Relaxed structures from a DFT study of Ir(Me-amd)(CO)2 adsorbed on Ir(111) precovered with 11.2 Al per nm²

They can include metastable forms and reference structures, such as a clean host or a free molecule. Learned potentials proposed many of the starting structures, and made any amorphous part.

A slab (Al18C6H9Ir151N2O2), relaxed in rev-vdW-DF2 with the first 100 atoms held:
188
Lattice="13.643 0 0 -6.8215 11.8152 0 0 0 30" pbc="T T F"
Ir 1.364 0.788 6
Ir 4.093 0.788 6
Ir 6.821 0.788 6
Ir 9.55 0.788 6
Ir 12.279 0.788 6
Ir 0 3.151 6
Ir 2.729 3.151 6
Ir 5.457 3.151 6
Ir 8.186 3.151 6
Ir 10.914 3.151 6
Ir -1.364 5.514 6
Ir 1.364 5.514 6
Ir 4.093 5.514 6
Ir 6.822 5.514 6
Ir 9.55 5.514 6
Ir -2.729 7.877 6
Ir 0 7.877 6
Ir 2.729 7.877 6
Ir 5.457 7.877 6
Ir 8.186 7.877 6
Ir -4.093 10.24 6
Ir -1.364 10.24 6
Ir 1.364 10.24 6
Ir 4.093 10.24 6
Ir 6.822 10.24 6
Ir 0 0 8.228
Ir 2.729 0 8.228
Ir 5.457 0 8.228
Ir 8.186 0 8.228
Ir 10.914 0 8.228
Ir -1.364 2.363 8.228
Ir 1.364 2.363 8.228
Ir 4.093 2.363 8.228
Ir 6.822 2.363 8.228
Ir 9.55 2.363 8.228
Ir -2.729 4.726 8.228
Ir 0 4.726 8.228
Ir 2.729 4.726 8.228
Ir 5.457 4.726 8.228
Ir 8.186 4.726 8.228
Ir -4.093 7.089 8.228
Ir -1.364 7.089 8.228
Ir 1.364 7.089 8.228
Ir 4.093 7.089 8.228
Ir 6.821 7.089 8.228
Ir -5.457 9.452 8.228
Ir -2.729 9.452 8.228
Ir 0 9.452 8.228
Ir 2.729 9.452 8.228
Ir 5.457 9.452 8.228
Ir 0 1.575 10.456
Ir 2.729 1.575 10.456
Ir 5.457 1.575 10.456
Ir 8.186 1.575 10.456
Ir 10.914 1.575 10.456
Ir -1.364 3.938 10.456
Ir 1.364 3.938 10.456
Ir 4.093 3.938 10.456
Ir 6.822 3.938 10.456
Ir 9.55 3.938 10.456
Ir -2.729 6.301 10.456
Ir 0 6.301 10.456
Ir 2.729 6.301 10.456
Ir 5.457 6.301 10.456
Ir 8.186 6.301 10.456
Ir -4.093 8.665 10.456
Ir -1.364 8.665 10.456
Ir 1.364 8.665 10.456
Ir 4.093 8.665 10.456
Ir 6.821 8.665 10.456
Ir -5.457 11.027 10.456
Ir -2.729 11.027 10.456
Ir 0 11.027 10.456
Ir 2.729 11.027 10.456
Ir 5.457 11.027 10.456
Ir 1.364 0.788 12.684
Ir 4.093 0.788 12.684
Ir 6.821 0.788 12.684
Ir 9.55 0.788 12.684
Ir 12.279 0.788 12.684
Ir 0 3.151 12.684
Ir 2.729 3.151 12.684
Ir 5.457 3.151 12.684
Ir 8.186 3.151 12.684
Ir 10.914 3.151 12.684
Ir -1.364 5.514 12.684
Ir 1.364 5.514 12.684
Ir 4.093 5.514 12.684
Ir 6.822 5.514 12.684
Ir 9.55 5.514 12.684
Ir -2.729 7.877 12.684
Ir 0 7.877 12.684
Ir 2.729 7.877 12.684
Ir 5.457 7.877 12.684
Ir 8.186 7.877 12.684
Ir -4.093 10.24 12.684
Ir -1.364 10.24 12.684
Ir 1.364 10.24 12.684
Ir 4.093 10.24 12.684
Ir 6.822 10.24 12.684
Ir 0.007 -0.001 14.881
Ir 2.73 0 14.896
Ir 5.458 0.001 14.91
Ir 8.187 0.005 14.901
Ir 10.909 0.003 14.904
Ir -1.357 2.37 14.884
Ir 1.363 2.36 14.899
Ir 4.1 2.361 14.909
Ir 6.829 2.365 14.904
Ir 9.538 2.376 14.934
Ir 0 4.723 14.896
Ir 2.728 4.727 14.895
Ir 5.461 4.718 14.88
Ir 8.192 4.714 14.909
Ir 10.906 4.728 14.893
Ir -4.088 7.08 14.928
Ir -1.364 7.092 14.895
Ir 1.363 7.084 14.907
Ir 4.089 7.088 14.874
Ir 6.833 7.087 14.909
Ir 2.724 9.447 14.876
Ir 5.452 9.448 14.902
Ir 8.182 9.444 14.875
Ir -2.722 9.452 14.883
Ir 0.005 9.459 14.903
Ir 5.478 1.576 17.145
Ir 10.909 1.581 17.097
Ir -1.403 3.949 17.127
Ir 6.817 3.947 17.15
Ir -0.019 6.315 17.128
Ir 2.739 6.321 17.142
Ir 5.447 6.32 17.078
Ir -4.098 8.677 17.122
Ir -1.367 8.664 17.121
Ir 4.085 8.666 17.147
Ir -5.467 10.992 17.12
Ir -2.737 11.003 17.133
Ir 2.737 11.017 17.137
Ir 5.453 11.018 17.112
Ir -0.02 1.56 17.177
Ir 2.721 1.567 17.16
Ir 8.192 1.56 17.249
Ir 1.364 3.933 17.152
Ir 4.098 3.955 17.167
Ir -2.712 6.301 17.192
Ir 8.192 6.302 17.162
Ir 1.381 8.677 17.158
Ir 6.815 8.655 17.172
Ir 0.019 11.037 17.166
Ir 9.548 3.991 17.293
Al 8.087 3.183 19.124
Al -0.101 4.773 19.111
Al 5.636 4.934 19.146
Al 8.159 7.972 19.144
Al 9.67 0.732 19.152
Al 1.32 2.325 19.209
Al 4.16 2.361 19.179
Al 12.075 2.398 19.151
Al 2.761 4.794 19.198
Al 1.376 7.126 19.166
Al 5.338 7.74 19.174
Al -2.612 8.056 19.155
Al 0.008 9.45 19.158
Al 4.174 10.207 19.187
Al -4.117 11.617 19.152
Al 6.766 11.595 19.157
Al -1.34 11.795 19.162
Al 9.833 5.537 19.37
N 8.374 3.173 20.991
N 10.333 4.428 20.977
Ir -4.129 7.596 21.078
H 6.452 2.347 21.16
H -1.628 5.679 21.154
C 9.492 3.608 21.609
C -2.158 4.921 21.749
C 7.354 2.467 21.78
H -1.442 4.116 21.983
C -3.578 9.171 21.996
H 7.678 1.458 22.083
C 8.236 6.588 22.051
O -3.275 10.141 22.557
H 7.061 3.048 22.666
H -2.472 5.417 22.682
O 7.491 5.926 22.655
C 9.775 3.184 23.023
H 10.841 2.954 23.149
H 9.197 2.304 23.314
H 9.529 4.004 23.719

A slab (Al18C6H9Ir151N2O2), relaxed in rev-vdW-DF2 with the first 100 atoms held:
188
Lattice="13.643 0 0 -6.8215 11.8152 0 0 0 30" pbc="T T F"
Ir 1.364 0.788 6
Ir 4.093 0.788 6
Ir 6.821 0.788 6
Ir 9.55 0.788 6
Ir 12.279 0.788 6
Ir 0 3.151 6
Ir 2.729 3.151 6
Ir 5.457 3.151 6
Ir 8.186 3.151 6
Ir 10.914 3.151 6
Ir -1.364 5.514 6
Ir 1.364 5.514 6
Ir 4.093 5.514 6
Ir 6.822 5.514 6
Ir 9.55 5.514 6
Ir -2.729 7.877 6
Ir 0 7.877 6
Ir 2.729 7.877 6
Ir 5.457 7.877 6
Ir 8.186 7.877 6
Ir -4.093 10.24 6
Ir -1.364 10.24 6
Ir 1.364 10.24 6
Ir 4.093 10.24 6
Ir 6.822 10.24 6
Ir 0 0 8.228
Ir 2.729 0 8.228
Ir 5.457 0 8.228
Ir 8.186 0 8.228
Ir 10.914 0 8.228
Ir -1.364 2.363 8.228
Ir 1.364 2.363 8.228
Ir 4.093 2.363 8.228
Ir 6.822 2.363 8.228
Ir 9.55 2.363 8.228
Ir -2.729 4.726 8.228
Ir 0 4.726 8.228
Ir 2.729 4.726 8.228
Ir 5.457 4.726 8.228
Ir 8.186 4.726 8.228
Ir -4.093 7.089 8.228
Ir -1.364 7.089 8.228
Ir 1.364 7.089 8.228
Ir 4.093 7.089 8.228
Ir 6.821 7.089 8.228
Ir -5.457 9.452 8.228
Ir -2.729 9.452 8.228
Ir 0 9.452 8.228
Ir 2.729 9.452 8.228
Ir 5.457 9.452 8.228
Ir 0 1.575 10.456
Ir 2.729 1.575 10.456
Ir 5.457 1.575 10.456
Ir 8.186 1.575 10.456
Ir 10.914 1.575 10.456
Ir -1.364 3.938 10.456
Ir 1.364 3.938 10.456
Ir 4.093 3.938 10.456
Ir 6.822 3.938 10.456
Ir 9.55 3.938 10.456
Ir -2.729 6.301 10.456
Ir 0 6.301 10.456
Ir 2.729 6.301 10.456
Ir 5.457 6.301 10.456
Ir 8.186 6.301 10.456
Ir -4.093 8.665 10.456
Ir -1.364 8.665 10.456
Ir 1.364 8.665 10.456
Ir 4.093 8.665 10.456
Ir 6.821 8.665 10.456
Ir -5.457 11.027 10.456
Ir -2.729 11.027 10.456
Ir 0 11.027 10.456
Ir 2.729 11.027 10.456
Ir 5.457 11.027 10.456
Ir 1.364 0.788 12.684
Ir 4.093 0.788 12.684
Ir 6.821 0.788 12.684
Ir 9.55 0.788 12.684
Ir 12.279 0.788 12.684
Ir 0 3.151 12.684
Ir 2.729 3.151 12.684
Ir 5.457 3.151 12.684
Ir 8.186 3.151 12.684
Ir 10.914 3.151 12.684
Ir -1.364 5.514 12.684
Ir 1.364 5.514 12.684
Ir 4.093 5.514 12.684
Ir 6.822 5.514 12.684
Ir 9.55 5.514 12.684
Ir -2.729 7.877 12.684
Ir 0 7.877 12.684
Ir 2.729 7.877 12.684
Ir 5.457 7.877 12.684
Ir 8.186 7.877 12.684
Ir -4.093 10.24 12.684
Ir -1.364 10.24 12.684
Ir 1.364 10.24 12.684
Ir 4.093 10.24 12.684
Ir 6.822 10.24 12.684
Ir -0.001 -0.001 14.915
Ir 5.455 0 14.898
Ir 9.56 2.35 14.912
Ir 1.366 2.358 14.901
Ir 4.096 2.362 14.893
Ir 6.821 2.361 14.886
Ir 12.276 2.354 14.898
Ir -2.721 4.721 14.907
Ir 0.005 4.729 14.865
Ir 2.73 4.726 14.903
Ir 5.457 4.714 14.873
Ir 8.192 4.722 14.863
Ir -4.095 7.096 14.903
Ir -1.362 7.1 14.895
Ir 1.377 7.096 14.884
Ir 4.089 7.087 14.888
Ir 6.818 7.1 14.899
Ir -2.717 9.449 14.884
Ir 2.736 9.446 14.905
Ir 0.013 9.457 14.899
Ir 5.455 9.458 14.937
Ir 8.173 9.453 14.894
Ir -4.104 11.812 14.907
Ir 1.365 11.813 14.908
Ir 4.109 11.81 14.931
Ir -0.022 1.603 17.148
Ir 8.185 1.583 17.136
Ir -1.347 3.953 17.129
Ir 1.342 3.954 17.112
Ir 6.847 3.956 17.104
Ir 9.544 3.954 17.12
Ir -0.008 6.298 17.086
Ir 5.451 6.286 17.074
Ir 8.193 6.281 17.11
Ir -4.093 8.674 17.126
Ir -1.372 8.674 17.118
Ir -2.749 11.001 17.127
Ir 2.73 1.576 17.151
Ir 5.462 1.57 17.166
Ir 10.912 1.593 17.218
Ir 4.099 3.953 17.184
Ir -2.722 6.317 17.194
Ir 2.72 6.319 17.156
Ir 4.087 8.637 17.192
Ir 6.826 8.649 17.231
Ir 1.355 8.669 17.163
Ir -5.481 11.003 17.158
Ir -0.008 11.013 17.165
Ir 2.716 11.028 17.156
Ir 5.443 11.021 17.275
Al 1.292 2.46 19.149
Al 6.974 2.453 19.142
Al 1.195 7.145 19.143
Al 5.442 7.615 19.139
Al 8.266 7.869 19.146
Al 13.531 0.138 19.173
Al 9.442 0.902 19.191
Al 4.125 2.356 19.201
Al 11.004 3.225 19.16
Al 2.653 4.8 19.175
Al 5.649 4.848 19.16
Al 9.439 5.444 19.172
Al -1.191 5.567 19.178
Al -2.637 8.085 19.177
Al 1.222 10.147 19.209
Al 4.185 10.063 19.207
Al -1.389 11.603 19.157
Al -4.149 11.695 19.176
N 4.951 8.713 20.703
O 12.467 0.399 20.883
H 6.866 9.624 20.899
Ir 2.806 11.095 21.065
C 4.515 11.794 21.097
C 6.115 9.14 21.542
C 3.938 8.265 21.608
N 2.937 9.046 21.864
H 3.384 6.214 21.983
H 5.126 6.518 22.016
H 6.596 8.279 22.035
C 1.269 11.676 22.059
C 4.153 6.941 22.293
H 0.907 8.832 22.313
H 5.788 9.863 22.305
O 7.183 0.296 22.634
C 1.878 8.608 22.775
H 1.919 7.536 23.002
H 4.102 7.041 23.388
H 1.954 9.188 23.707

A slab (Al18C6H9Ir151N2O2), relaxed in rev-vdW-DF2 with the first 100 atoms held:
188
Lattice="13.643 0 0 -6.8215 11.8152 0 0 0 30" pbc="T T F"
Ir 1.364 0.788 6
Ir 4.093 0.788 6
Ir 6.821 0.788 6
Ir 9.55 0.788 6
Ir 12.279 0.788 6
Ir 0 3.151 6
Ir 2.729 3.151 6
Ir 5.457 3.151 6
Ir 8.186 3.151 6
Ir 10.914 3.151 6
Ir -1.364 5.514 6
Ir 1.364 5.514 6
Ir 4.093 5.514 6
Ir 6.822 5.514 6
Ir 9.55 5.514 6
Ir -2.729 7.877 6
Ir 0 7.877 6
Ir 2.729 7.877 6
Ir 5.457 7.877 6
Ir 8.186 7.877 6
Ir -4.093 10.24 6
Ir -1.364 10.24 6
Ir 1.364 10.24 6
Ir 4.093 10.24 6
Ir 6.822 10.24 6
Ir 0 0 8.228
Ir 2.729 0 8.228
Ir 5.457 0 8.228
Ir 8.186 0 8.228
Ir 10.914 0 8.228
Ir -1.364 2.363 8.228
Ir 1.364 2.363 8.228
Ir 4.093 2.363 8.228
Ir 6.822 2.363 8.228
Ir 9.55 2.363 8.228
Ir -2.729 4.726 8.228
Ir 0 4.726 8.228
Ir 2.729 4.726 8.228
Ir 5.457 4.726 8.228
Ir 8.186 4.726 8.228
Ir -4.093 7.089 8.228
Ir -1.364 7.089 8.228
Ir 1.364 7.089 8.228
Ir 4.093 7.089 8.228
Ir 6.821 7.089 8.228
Ir -5.457 9.452 8.228
Ir -2.729 9.452 8.228
Ir 0 9.452 8.228
Ir 2.729 9.452 8.228
Ir 5.457 9.452 8.228
Ir 0 1.575 10.456
Ir 2.729 1.575 10.456
Ir 5.457 1.575 10.456
Ir 8.186 1.575 10.456
Ir 10.914 1.575 10.456
Ir -1.364 3.938 10.456
Ir 1.364 3.938 10.456
Ir 4.093 3.938 10.456
Ir 6.822 3.938 10.456
Ir 9.55 3.938 10.456
Ir -2.729 6.301 10.456
Ir 0 6.301 10.456
Ir 2.729 6.301 10.456
Ir 5.457 6.301 10.456
Ir 8.186 6.301 10.456
Ir -4.093 8.665 10.456
Ir -1.364 8.665 10.456
Ir 1.364 8.665 10.456
Ir 4.093 8.665 10.456
Ir 6.821 8.665 10.456
Ir -5.457 11.027 10.456
Ir -2.729 11.027 10.456
Ir 0 11.027 10.456
Ir 2.729 11.027 10.456
Ir 5.457 11.027 10.456
Ir 1.364 0.788 12.684
Ir 4.093 0.788 12.684
Ir 6.821 0.788 12.684
Ir 9.55 0.788 12.684
Ir 12.279 0.788 12.684
Ir 0 3.151 12.684
Ir 2.729 3.151 12.684
Ir 5.457 3.151 12.684
Ir 8.186 3.151 12.684
Ir 10.914 3.151 12.684
Ir -1.364 5.514 12.684
Ir 1.364 5.514 12.684
Ir 4.093 5.514 12.684
Ir 6.822 5.514 12.684
Ir 9.55 5.514 12.684
Ir -2.729 7.877 12.684
Ir 0 7.877 12.684
Ir 2.729 7.877 12.684
Ir 5.457 7.877 12.684
Ir 8.186 7.877 12.684
Ir -4.093 10.24 12.684
Ir -1.364 10.24 12.684
Ir 1.364 10.24 12.684
Ir 4.093 10.24 12.684
Ir 6.822 10.24 12.684
Ir 0.01 0.007 14.887
Ir 5.462 0.002 14.912
Ir -1.364 2.372 14.903
Ir 1.365 2.363 14.907
Ir 4.093 2.369 14.906
Ir 6.817 2.366 14.88
Ir 9.558 2.353 14.894
Ir -2.718 4.719 14.918
Ir 0.003 4.722 14.888
Ir 2.726 4.733 14.926
Ir 5.458 4.723 14.878
Ir 8.183 4.729 14.863
Ir -4.092 7.09 14.923
Ir -1.351 7.076 14.896
Ir 1.367 7.091 14.918
Ir 4.08 7.083 14.9
Ir 6.815 7.096 14.898
Ir -5.451 9.45 14.886
Ir -2.726 9.45 14.866
Ir 2.728 9.449 14.89
Ir 5.448 9.448 14.917
Ir 0.018 9.451 14.907
Ir -4.093 11.81 14.89
Ir 1.359 11.807 14.898
Ir 4.085 11.805 14.912
Ir -1.389 8.663 17.049
Ir -0.036 1.573 17.141
Ir 2.73 1.561 17.139
Ir 8.193 1.572 17.106
Ir 10.902 1.581 17.139
Ir 6.849 3.957 17.118
Ir 9.532 3.951 17.1
Ir -0.016 6.269 17.139
Ir 5.453 6.317 17.106
Ir 8.182 6.291 17.128
Ir 6.838 8.654 17.144
Ir -5.472 11 17.133
Ir -2.736 11.001 17.124
Ir 5.457 11.03 17.12
Ir 5.468 1.59 17.181
Ir 1.328 3.935 17.152
Ir 4.114 3.952 17.171
Ir -2.719 6.305 17.207
Ir 2.721 6.344 17.229
Ir -4.085 8.682 17.181
Ir 1.379 8.667 17.189
Ir 4.086 8.668 17.181
Ir 0.003 11.04 17.175
Ir 2.728 11.021 17.18
Ir -1.364 3.942 17.253
Al 1.26 2.347 19.132
Al 10.814 3.123 19.131
Al 2.684 4.723 19.108
Al -0.06 9.465 19.105
Al 6.73 11.746 19.143
Al 9.414 0.772 19.192
Al 4.075 2.376 19.216
Al 7.064 2.457 19.161
Al 5.708 4.901 19.163
Al 9.45 5.448 19.164
Al 1.137 7.097 19.223
Al 5.465 7.802 19.17
Al 8.206 7.901 19.178
Al -2.606 8.009 19.187
Al 4.181 10.288 19.187
Al -4.125 11.623 19.151
Al -1.4 11.803 19.179
Al -1.103 5.55 19.352
N 1.905 5.732 20.639
H 3.299 7.311 20.826
Ir -0.773 7.897 20.909
N -0.149 4.643 20.956
C 1.057 4.912 21.396
C 2.901 6.492 21.449
H -2.042 3.914 21.502
H -0.716 2.758 21.782
C -0.998 3.824 21.834
H 3.759 5.876 21.757
C 0.419 8.871 22.018
C -2.002 7.056 22.094
H 2.422 6.944 22.328
C 1.561 4.381 22.705
H 2.656 4.384 22.743
O 1.14 9.476 22.705
O -2.75 6.556 22.832
H 1.215 3.353 22.868
H -0.956 4.163 22.879
H 1.185 4.998 23.54

A slab (Al18C6H9Ir151N2O2), relaxed in rev-vdW-DF2 with the first 100 atoms held:
188
Lattice="13.643 0 0 -6.8215 11.8152 0 0 0 30" pbc="T T F"
Ir 1.364 0.788 6
Ir 4.093 0.788 6
Ir 6.821 0.788 6
Ir 9.55 0.788 6
Ir 12.279 0.788 6
Ir 0 3.151 6
Ir 2.729 3.151 6
Ir 5.457 3.151 6
Ir 8.186 3.151 6
Ir 10.914 3.151 6
Ir -1.364 5.514 6
Ir 1.364 5.514 6
Ir 4.093 5.514 6
Ir 6.822 5.514 6
Ir 9.55 5.514 6
Ir -2.729 7.877 6
Ir 0 7.877 6
Ir 2.729 7.877 6
Ir 5.457 7.877 6
Ir 8.186 7.877 6
Ir -4.093 10.24 6
Ir -1.364 10.24 6
Ir 1.364 10.24 6
Ir 4.093 10.24 6
Ir 6.822 10.24 6
Ir 0 0 8.228
Ir 2.729 0 8.228
Ir 5.457 0 8.228
Ir 8.186 0 8.228
Ir 10.914 0 8.228
Ir -1.364 2.363 8.228
Ir 1.364 2.363 8.228
Ir 4.093 2.363 8.228
Ir 6.822 2.363 8.228
Ir 9.55 2.363 8.228
Ir -2.729 4.726 8.228
Ir 0 4.726 8.228
Ir 2.729 4.726 8.228
Ir 5.457 4.726 8.228
Ir 8.186 4.726 8.228
Ir -4.093 7.089 8.228
Ir -1.364 7.089 8.228
Ir 1.364 7.089 8.228
Ir 4.093 7.089 8.228
Ir 6.821 7.089 8.228
Ir -5.457 9.452 8.228
Ir -2.729 9.452 8.228
Ir 0 9.452 8.228
Ir 2.729 9.452 8.228
Ir 5.457 9.452 8.228
Ir 0 1.575 10.456
Ir 2.729 1.575 10.456
Ir 5.457 1.575 10.456
Ir 8.186 1.575 10.456
Ir 10.914 1.575 10.456
Ir -1.364 3.938 10.456
Ir 1.364 3.938 10.456
Ir 4.093 3.938 10.456
Ir 6.822 3.938 10.456
Ir 9.55 3.938 10.456
Ir -2.729 6.301 10.456
Ir 0 6.301 10.456
Ir 2.729 6.301 10.456
Ir 5.457 6.301 10.456
Ir 8.186 6.301 10.456
Ir -4.093 8.665 10.456
Ir -1.364 8.665 10.456
Ir 1.364 8.665 10.456
Ir 4.093 8.665 10.456
Ir 6.821 8.665 10.456
Ir -5.457 11.027 10.456
Ir -2.729 11.027 10.456
Ir 0 11.027 10.456
Ir 2.729 11.027 10.456
Ir 5.457 11.027 10.456
Ir 1.364 0.788 12.684
Ir 4.093 0.788 12.684
Ir 6.821 0.788 12.684
Ir 9.55 0.788 12.684
Ir 12.279 0.788 12.684
Ir 0 3.151 12.684
Ir 2.729 3.151 12.684
Ir 5.457 3.151 12.684
Ir 8.186 3.151 12.684
Ir 10.914 3.151 12.684
Ir -1.364 5.514 12.684
Ir 1.364 5.514 12.684
Ir 4.093 5.514 12.684
Ir 6.822 5.514 12.684
Ir 9.55 5.514 12.684
Ir -2.729 7.877 12.684
Ir 0 7.877 12.684
Ir 2.729 7.877 12.684
Ir 5.457 7.877 12.684
Ir 8.186 7.877 12.684
Ir -4.093 10.24 12.684
Ir -1.364 10.24 12.684
Ir 1.364 10.24 12.684
Ir 4.093 10.24 12.684
Ir 6.822 10.24 12.684
Ir 0.014 0.002 14.889
Ir 2.727 0.001 14.9
Ir 9.555 2.349 14.893
Ir -1.366 2.366 14.892
Ir 1.364 2.362 14.892
Ir 4.101 2.365 14.9
Ir 6.818 2.365 14.888
Ir -2.719 4.73 14.908
Ir 0.003 4.723 14.868
Ir 2.731 4.73 14.912
Ir 5.465 4.721 14.887
Ir 8.183 4.727 14.878
Ir -4.091 7.097 14.909
Ir -1.37 7.087 14.897
Ir 1.374 7.104 14.901
Ir 4.083 7.088 14.897
Ir 6.825 7.09 14.907
Ir -5.453 9.448 14.892
Ir 2.725 9.446 14.906
Ir 5.455 9.443 14.926
Ir -2.737 9.455 14.872
Ir 0.011 9.45 14.905
Ir -1.362 11.811 14.922
Ir 1.359 11.804 14.898
Ir 4.088 11.807 14.913
Ir -0.031 1.583 17.133
Ir 2.719 1.593 17.142
Ir 8.198 1.556 17.099
Ir 1.337 3.946 17.117
Ir 9.568 3.933 17.08
Ir -0.007 6.279 17.061
Ir 5.446 6.321 17.099
Ir 8.202 6.297 17.129
Ir -1.4 8.674 17.07
Ir -5.474 11.004 17.145
Ir -2.745 11.005 17.127
Ir 5.456 11.029 17.123
Ir 5.471 1.576 17.192
Ir 10.909 1.589 17.165
Ir -1.362 3.934 17.177
Ir 6.848 3.947 17.189
Ir 4.105 3.955 17.179
Ir -2.722 6.315 17.22
Ir 2.727 6.32 17.185
Ir -4.095 8.675 17.218
Ir 1.368 8.672 17.227
Ir 4.091 8.666 17.19
Ir 6.837 8.658 17.177
Ir 0.01 11.019 17.18
Ir 2.729 11.022 17.18
Al 8.481 4.8 19.135
Al -1.226 5.555 19.142
Al 1.223 7.048 19.142
Al -0.141 9.324 19.145
Al -4.131 11.774 19.115
Al 6.714 11.786 19.137
Al 9.45 0.793 19.192
Al 7.015 2.319 19.189
Al 1.177 2.443 19.159
Al 4.097 2.376 19.215
Al 10.868 3.199 19.176
Al 2.672 4.739 19.181
Al 5.563 4.917 19.183
Al 8.223 7.744 19.165
Al 5.445 7.785 19.2
Al -2.58 7.963 19.191
Al 4.169 10.283 19.189
Al -1.391 11.737 19.197
N -4.014 7.946 20.645
H -4.6 9.99 20.675
Ir -0.646 7.372 20.969
C -4.25 9.222 21.384
C -3.787 6.934 21.629
C 0.52 6.19 21.918
N -2.573 6.553 21.875
H -3.327 9.578 21.868
H 7.738 6.927 22.021
C -0.537 8.988 21.978
H -5.042 9.103 22.142
H 8.522 5.368 22.316
H -1.814 4.67 22.372
C 8.651 6.455 22.406
O 1.211 5.516 22.558
O -0.458 9.908 22.681
C -2.333 5.505 22.867
H 10.392 5.122 23.327
H 8.754 6.697 23.476
H -1.671 5.901 23.65
